Simulation summary

Task: estimate the RPBE//rev-vdW-DF2 result for SiF₃I* dissociation to SiF₃* and I* on Mo/Si-terminated t-MoSi₂(110) (remark: DFT didn't follow the whole path).
Answer: activation barrier from the adsorbed reactant 0.28 eV and energy of the transition state relative to the gas-phase reactant 0.23 eV

Task: estimate the rev-vdW-DF2//r2SCAN+rVV10 result for the reaction O(surface) + 2 HBr(g) → 2 Br(surface) + H2O(g) on initially clean m-HfO₂(001) after O → 2 Br exchange at 5.7 O/nm² (rearranged structure) (1.05 nm² cell) (remark: not checked against measurements; a rebuilt layer, which a real surface needn't reach).
Answer: mean reaction energy (from zero up to this coverage) -1.06 eV and mean reaction energy (from 2.8 per nm² up to this coverage) -0.46 eV

Task: estimate the PBEsol with a finer k-mesh on r2SCAN+rVV10 geometries result for an MFM capacitor at 0 V (ferroelectric: tetragonal P4mm KNbO₃ (001), both electrodes: Rh (001)) (17 cation planes thick, ending in NbO2, fcc Rh strained to fit the film, abrupt single-domain model) (remark: the same calculation in r2SCAN+rVV10 missed its lab check; sensitive to the k-mesh; carriers spilled into the film in r2SCAN+rVV10, so barriers and fields reflect a pinned band edge, not the interface; includes any change in the interface's bonding).
Answer: change in the electron barrier on polarization switching (pointing away from the electrode minus toward it) 0.47 eV

Q: What does r2SCAN meta-GGA give for an O atom (bonded to 2 In, 1 Ga and 1 Zn; 3.77 Å from the defect) at an O vacancy (charge +2; the missing O was bonded to 3 In; nearest metals In at 2.2 Å, In at 2.3 Å, In at 2.4 Å, Zn at 2.8 Å and Ga at 3.4 Å) in InGaZnO₄ (amorphous, quench rate = 3 K/ps) (remark: such values missed their lab check; a learned potential made the glass; includes a lasting rearrangement of the glass)?
A: The quadrupole coupling C_Q of ¹⁷O is -2.84 MHz and the field-gradient asymmetry η is 0.74.

Q: What does r2SCAN meta-GGA give for an In atom (bonded to 7 O; 3.92 Å from the defect) at interstitial H (charge +1; as a hydroxyl; nearest metals Zn at 2.3 Å, In at 2.3 Å, Zn at 2.4 Å, Ga at 2.7 Å and Zn at 3.0 Å) in amorphous 2:1:3 indium-gallium-zinc oxide (remark: not checked against measurements; a learned potential made the glass; without the cell's charged background, about 0.2 eV higher per unit of positive charge; with the core hole its sign may differ)?
A: The initial-state In 1s binding-energy shift (relative to its element's mean in the defect-free film) is -0.09 eV and the initial-state In 1s binding-energy shift (relative to the same atom without the defect) is 0.16 eV.

Task: estimate the r2SCAN on r2SCAN+rVV10 geometries result for reacted HBr (split into Br (on Al and Ru) and H (on Ru)) on clean (110)-oriented RuAl surface (coverage 1.00 per nm²) (remark: other products may be lower).
Answer: work function with the adsorbate 4.81 eV

Task: estimate the r2SCAN+rVV10 result for the etch step (*O)SiF3 + HCl(g) + H2O(g) → *OH + H2O(g) + SiClF3(g) (HCl breaking the last Si-O back bond, with H2O as the proton's relay; once the site has reacted with 1 HF) on (0001)-oriented α-quartz (SiO₂) with 9.7 × 10¹⁴ geminal surface hydroxyls per cm² (1.44 nm² cell) (remark: a proton is already shared or passed in the adsorbed state).
Answer: zero-point correction to the activation barrier (from the adsorbed state) 0.05 eV and zero-point correction to the co-adsorption energy of both molecules before reaction 0.19 eV

Task: estimate the scalar-relativistic MP2 result for the N–Cr pair (neutral atoms, isolated) (lowest electronic state found, classical scattering by the repulsive part of the potential, by centre-of-mass energy) (remark: not checked against measurements).
Answer: momentum-transfer cross section (at 100 eV) 1.87 Å², momentum-transfer cross section (at 300 eV) 1.13 Å², momentum-transfer cross section (at 1000 eV) 0.535 Å² and momentum-transfer cross section (at 3000 eV) 0.219 Å²